Simulation summary

Formula  Symmetry  System  Method  Remark  Result
4H-SiC  P63mc  Be on Si's site, on the hexagonal site of Si, net spin 1 μB at charge -1 and 0 μB at charge -2  HISS  such barriers missed their lab check, and real ones can be far lower  classical activation energy for electron capture at charge -1, from the CC diagram 0.60 eV; activation barrier for capture of an electron at charge -1, Marcus model 0.59 eV; Marcus activation energy for hole capture by the defect in charge state -2 0.14 eV
monoclinic indium gallium zinc oxide  P2/m  rhodium atom occupying a gallium lattice site, ordered cations, spin moment of 1 μB in the +1 charge state and 2 μB in the 0 charge state  HSE06  from an extrapolated curve; such barriers missed their lab check, and real ones can be far lower  classical hole-capture energy barrier from the crossing of the configuration-coordinate curves, initial charge 0 0.04 eV
β-trisilicon tetranitride  P6₃/m  silicon on the nitrogen site, N site in a shell of 3 Si, mean radius 1.73 Å, charge states 0 and -1 with net moments of 1 μB and 0 μB respectively, the -1 state being metastable  HISS  one charge is never the lowest (negative U); such barriers missed their lab check, and real ones can be far lower  classical activation energy for electron capture at charge 0, from the CC diagram 0.38 eV; activation barrier for capture of an electron at charge 0, Marcus model 0.37 eV
elemental silicon-I  -  iron interstitial, total magnetization (μB): 3 for q = +1, 2 for q = 0  r²SCAN  this level is far from its measurements; from an extrapolated curve; such barriers missed their lab check, and real ones can be far lower  classical activation energy for electron capture at charge +1, from the CC diagram 1.20 eV; classical hole-capture energy barrier from the crossing of the configuration-coordinate curves, initial charge 0 0.01 eV
monoclinic hafnium(IV) oxide  -  boron interstitial, spin magnetic moments of 0 and 1 μB in charge states +3 and +2, respectively, metastable in charge state +2  HSE06  one charge is never the lowest (negative U); from an extrapolated curve; such barriers missed their lab check, and real ones can be far lower  classical activation energy for electron capture at charge +3, from the CC diagram 0.01 eV; activation barrier for capture of an electron at charge +3, Marcus model 0.02 eV
wurtzite gallium mononitride  -  cobalt atom occupying a gallium lattice site, total magnetization (μB): 4 for q = 0, 3 for q = -1  HSE06  from an extrapolated curve; such barriers missed their lab check, and real ones can be far lower  classical hole-capture energy barrier from the crossing of the configuration-coordinate curves, initial charge -1 0.45 eV
monoclinic gallium sesquioxide  -  oxygen vacancy defect, O site in a shell of 3 Ga, mean radius 1.91 Å, charge states +1 and 0 with net moments of 1 μB and 0 μB respectively, the 0 state being metastable  HSE06  one charge is never the lowest (negative U); from an extrapolated curve; such barriers missed their lab check, and real ones can be far lower  classical activation energy for electron capture at charge +1, from the CC diagram 0.02 eV
α-quartz silicon(IV) oxide  -  nitrogen interstitial, total magnetization (μB): 1 for q = 0, 0 for q = -1  HISS  such barriers missed their lab check, and real ones can be far lower  classical activation energy for electron capture at charge 0, from the CC diagram 0.49 eV; activation barrier for capture of an electron at charge 0, Marcus model 0.10 eV; Marcus activation energy for hole capture by the defect in charge state -1 1.11 eV